Calculated properties

According to BEEF-vdW, RhSeBr (P3m1) (remark: doubtful) has an electron band mass of 1.26 m_0.